Within r2SCAN+U and HSE06, TiV₂MoO₆ in No. 146 is found to have a largest shear thickness coupling k2 of 31.8 %, a largest clamped film e31f of 3.26 C/m² and a largest harvesting figure of 46.6 GPa. Within r2SCAN meta-GGA, Ca₂OTe in No. 129 is found to have a static dielectric constant of 13.3. WTeSe in C2/m (at 300 K) was studied in r2SCAN+rVV10, where its cubic forces at classical thermal displacements percent of harmonic equals 14, its four phonon percent of heat carrying phonons scattering equals 2 and its tunnelling percent of conductivity equals 0.00. YAuSnS₃ in No. 62 was studied in r2SCAN meta-GGA, where its mean on site force constant (Y) equals 125 N/m, its mean on site force constant (Au) equals 118 N/m, its mean on site force constant (Sn) equals 71 N/m and its mean on site force constant (S) equals 117 N/m.